Calculations on Ir(CH2CHCH2) on Ir(100) with rev-vdW-DF2 (remark: this method missed its lab check) yield a formation energy w.r.t. Ir(s) + CH4(g) + H2(g) of 2.10 eV.
Calculations on CH3CHOH/Ru(0001) (methylcyclopentadienyl precoverage 1.9 nm⁻²) (periodic surface cell of 1.59 square nanometres) with rev-vdW-DF2 (remark: this method missed its lab check on clean surfaces) yield a formation energy taking CH4(g), H2O(g) and H2(g) as reference states of 1.39 eV.
With r2SCAN+rVV10//rev-vdW-DF2, we obtain for OH adsorbed on Rh(111) precovered with 1.9 (MeCp) per nm² (1.57 nm² cell) (remark: the same calculation in rev-vdW-DF2 missed its lab check on clean surfaces; the slab's lower magnetic state isn't used) a formation energy ΔE_f with respect to gaseous H2O and H2 of -0.15 eV.